We ran r²SCAN on interstitial O in Pd2Si (P-62m) (remark: with the framework broken) and found that its E_bind (single O interstitial) is 0.83 eV.

When O in an interstitial position (O_i) in AgSn2Sb3 (#9) is calculated with r²SCAN+rVV10, the E_bind (single O interstitial) is 1.60 eV, the change in cell volume induced by one extra oxygen atom is 9.8 Å³ and the change in total magnetic moment of the cell on adding one O atom is 0.00 μ_B.

We ran PBEsol on O in an interstitial position (O_i) in Ti8GaC4 (#87) and found that its E_bind (single O interstitial) is 4.97 eV, its change in cell volume induced by one extra oxygen atom is 0.4 Å³ and its change in total magnetic moment of the cell on adding one O atom is 0.00 μ_B.

When O in an interstitial position (O_i) in ScNi3As2 (#12) is calculated with r²SCAN, the E_bind (single O interstitial) is 1.54 eV, the change in cell volume induced by one extra oxygen atom is 9.1 Å³ and the change in total magnetic moment of the cell on adding one O atom is 0.00 μ_B.

We ran r²SCAN+rVV10 on O in an interstitial position (O_i) in ordered Hg0.5Cd0.5Te (#160) and found that its E_bind (single O interstitial) is 0.30 eV, its change in cell volume induced by one extra oxygen atom is 7.6 Å³ and its change in total magnetic moment of the cell on adding one O atom is 0.00 μ_B.

When O in an interstitial position (O_i) in Zr2AlN MAX phase is calculated with r²SCAN, the E_bind (single O interstitial) is 4.36 eV, the change in cell volume induced by one extra oxygen atom is 1.8 Å³ and the change in total magnetic moment of the cell on adding one O atom is 0.00 μ_B.

We ran r²SCAN on O in an interstitial position (O_i) in CoGa2Al6 (#189) and found that its E_bind (single O interstitial) is 3.08 eV, its change in cell volume induced by one extra oxygen atom is 11.5 Å³ and its change in total magnetic moment of the cell on adding one O atom is 0.00 μ_B.

We ran r²SCAN+rVV10 on O in an interstitial position (O_i) in ordered Hg0.4Cd0.4Zn0.2Te (#119) and found that its E_bind (single O interstitial) is 0.55 eV, its change in cell volume induced by one extra oxygen atom is 7.8 Å³ and its change in total magnetic moment of the cell on adding one O atom is 0.00 μ_B.

When O in an interstitial position (O_i) in Sc6Sb5Te (#12) is calculated with r²SCAN, the E_bind (single O interstitial) is 2.58 eV, the change in cell volume induced by one extra oxygen atom is 11.7 Å³ and the change in total magnetic moment of the cell on adding one O atom is 0.00 μ_B.

When O in an interstitial position (O_i) in ZrTiAl (#194) is calculated with r²SCAN, the E_bind (single O interstitial) is 4.41 eV, the change in cell volume induced by one extra oxygen atom is 3.0 Å³ and the change in total magnetic moment of the cell on adding one O atom is 0.00 μ_B.

We ran r²SCAN on O in an interstitial position (O_i) in β-NaFeO2-type MgSiN2 and found that its E_bind (single O interstitial) is -0.68 eV, its change in cell volume induced by one extra oxygen atom is 9.2 Å³ and its change in total magnetic moment of the cell on adding one O atom is 0.00 μ_B.

We ran r²SCAN on O in an interstitial position (O_i) in Mo3C2 (#167) and found that its E_bind (single O interstitial) is 1.31 eV, its change in cell volume induced by one extra oxygen atom is 3.3 Å³ and its change in total magnetic moment of the cell on adding one O atom is 0.00 μ_B.

When O in an interstitial position (O_i) in Al8Ge (#139) is calculated with r²SCAN (remark: sensitive to the k-mesh), the E_bind (single O interstitial) is 3.69 eV.

We ran r²SCAN on O in an interstitial position (O_i) in Ta2S (#57) and found that its E_bind (single O interstitial) is 3.27 eV, its change in cell volume induced by one extra oxygen atom is 8.2 Å³ and its change in total magnetic moment of the cell on adding one O atom is 0.00 μ_B.

We ran r²SCAN on O in an interstitial position (O_i) in Sc3SbTe3 (#214) and found that its E_bind (single O interstitial) is 2.56 eV, its change in cell volume induced by one extra oxygen atom is 14.2 Å³ and its change in total magnetic moment of the cell on adding one O atom is 0.00 μ_B.

We ran r²SCAN on interstitial O (O_i) in Ba6SrHf(BO3)6 (#148) and found that its E_bind (single O interstitial) is -0.99 eV, its change in cell volume induced by one extra oxygen atom is 13.8 Å³ and its change in total magnetic moment of the cell on adding one O atom is 0.00 μ_B.

When O in an interstitial position (O_i) in inverse perovskite Sc3InN is calculated with r²SCAN, the E_bind (single O interstitial) is 3.84 eV, the change in cell volume induced by one extra oxygen atom is 5.1 Å³ and the change in total magnetic moment of the cell on adding one O atom is 0.00 μ_B.

We ran PBEsol on interstitial O in Hf2TaC2 (C2/c) and found that its E_bind (single O interstitial) is 4.93 eV, its change in cell volume induced by one extra oxygen atom is -1.1 Å³ and its change in total magnetic moment of the cell on adding one O atom is 0.00 μ_B.

When O in an interstitial position (O_i) in Sr2CuAl7 (#115) is calculated with revTPSS, the E_bind (single O interstitial) is 4.02 eV, the change in cell volume induced by one extra oxygen atom is 10.1 Å³ and the change in total magnetic moment of the cell on adding one O atom is 0.00 μ_B.

We ran r²SCAN on O in an interstitial position (O_i) in Ti3MoIr2 (#65) and found that its E_bind (single O interstitial) is 1.80 eV, its change in cell volume induced by one extra oxygen atom is 9.9 Å³ and its change in total magnetic moment of the cell on adding one O atom is 0.00 μ_B.

We ran r²SCAN on O in an interstitial position (O_i) in Pd7In (#139) and found that its E_bind (single O interstitial) is -0.50 eV, its change in cell volume induced by one extra oxygen atom is 13.4 Å³ and its change in total magnetic moment of the cell on adding one O atom is 0.00 μ_B.

We ran r²SCAN on interstitial O in GdYO2 (P63/mmc) and found that its E_bind (single O interstitial) is 5.58 eV, its change in cell volume induced by one extra oxygen atom is 3.6 Å³ and its change in total magnetic moment of the cell on adding one O atom is 0.01 μ_B.

We ran revTPSS on O in an interstitial position (O_i) in Zr10Si3Sb3 (#189) (remark: in a cell of 16 atoms) and found that its E_bind (single O interstitial) is 5.56 eV and its change in cell volume induced by one extra oxygen atom is -4.5 Å³.

When O in an interstitial position (O_i) in Ti3N2 (#167) is calculated with r²SCAN (remark: with one N atom pushed out of its site, with the framework broken), the E_bind (single O interstitial) is 4.74 eV.

When O in an interstitial position (O_i) in CoP3 skutterudite is calculated with r²SCAN (remark: with the framework broken), the E_bind (single O interstitial) is 0.91 eV.

When O in an interstitial position (O_i) in ScMgAl2 (#123) is calculated with r²SCAN, the E_bind (single O interstitial) is 3.82 eV, the change in cell volume induced by one extra oxygen atom is 5.0 Å³ and the change in total magnetic moment of the cell on adding one O atom is 0.00 μ_B.

We ran r²SCAN on interstitial O (O_i) in Mg6CdHf(BO3)6 (#148) and found that its E_bind (single O interstitial) is -0.60 eV, its change in cell volume induced by one extra oxygen atom is -18.2 Å³ and its change in total magnetic moment of the cell on adding one O atom is 0.00 μ_B.

When interstitial O (O_i) in HoY3Fe4Ge8O28 (#1) is calculated with r²SCAN+U (remark: 4f moments left out), the E_bind (single O interstitial) is -1.16 eV, the change in cell volume induced by one extra oxygen atom is 10.9 Å³, the change in total magnetic moment of the cell on adding one O atom is 0.00 μ_B and the magnitude of the volume change on inserting one O atom is 10.9 Å³.

We ran r²SCAN on O in an interstitial position (O_i) in Ta4Nb2C5 (#12) and found that its E_bind (single O interstitial) is 2.83 eV, its change in cell volume induced by one extra oxygen atom is 2.7 Å³ and its change in total magnetic moment of the cell on adding one O atom is 0.00 μ_B.

We ran r²SCAN+rVV10 on O in an interstitial position (O_i) in ordered In0.125Ga0.875Sb (#216) (remark: with the framework broken) and found that its E_bind (single O interstitial) is 1.42 eV.

When O in an interstitial position (O_i) in Sc2ZnN (#63) is calculated with r²SCAN, the E_bind (single O interstitial) is 5.39 eV, the change in cell volume induced by one extra oxygen atom is 2.5 Å³ and the change in total magnetic moment of the cell on adding one O atom is 0.00 μ_B.

We ran r²SCAN on O in an interstitial position (O_i) in fluorite-type CoSi2 and found that its E_bind (single O interstitial) is 1.07 eV, its change in cell volume induced by one extra oxygen atom is 10.6 Å³ and its change in total magnetic moment of the cell on adding one O atom is 0.00 μ_B.